Crystal  Symmetry  Case  Method  Heat of formation [eV/atom]
Sc2Si5Sb3  Cmcm, No. 63  without spin polarization  r2SCAN+rVV10  -0.31
HfLaSbO6  P2_1/c, No. 14  -  r2SCAN+rVV10  -3.01
Sr2Ru2O7 (strontium ruthenium oxide)  Ima2, No. 46  -  r2SCAN  -1.95
BaYCuO3 (barium yttrium copper oxide)  Pnma, No. 62  -  r2SCAN+rVV10  -2.68
Sc-Mn-Ni compound Sc20Mn3Ni4  Amm2, No. 38  -  r2SCAN  -0.15
TiWO5  P21/c  -  r2SCAN+rVV10  -2.76
CuTaF8 (copper tantalum fluoride)  P2_1/m, No. 11  -  r2SCAN+rVV10  -2.71
Co8AlSi4 (cobalt aluminum silicide)  R-3m, No. 166  -  PBEsol  -0.47
Sr2CoSe4 (strontium cobalt selenide)  P2_1/c, No. 14  -  r2SCAN  -1.43
Y7B (yttrium boride)  Cmcm, No. 63  -  r2SCAN  -0.10
Y2MgMoO6 (yttrium magnesium molybdenum oxide)  Pmmn, No. 59  -  r2SCAN+U  -3.13
Al2Ge (aluminum germanide)  Immm, No. 71  -  r2SCAN  0.21
CuPt3CrS5 (copper platinum chromium sulfide)  P1, No. 1  -  r2SCAN+rVV10  -0.56
Pr2Cd3Sb4 (praseodymium cadmium antimonide)  P2_1/m, No. 11  -  r2SCAN+rVV10  -0.65
Cd3Ni2Mn3O8  C222  -  r2SCAN+U  -1.48
Si2BAs  P-42c, No. 112  -  r2SCAN  -0.07